Computed values

compound	symmetry	functional	result
trigonal Ba3Lu2IrO9	P-3m1	r2SCAN	electron occupation of the 5d subshell per iridium atom 6.0; occupied Ir 5d band center relative to the valence band maximum -4.98 eV; electron occupation of the 2p subshell per oxygen atom 5.0; occupied O 2p band center relative to the valence band maximum -2.18 eV
tetragonal LaMgNiSn2	P4/nmm	r2SCAN	g(EF) 0.37 per eV per atom
tetragonal GdCuSb2	P4/nmm	r2SCAN	ρλ figure of merit along the worst transport axis 64.9 ×10⁻¹⁶ Ω m²
orthorhombic Cs2Se5	P2_12_12_1	HSE06	calculated direct gap Eg^dir 1.72 eV; calculated band gap with SOC 1.68 eV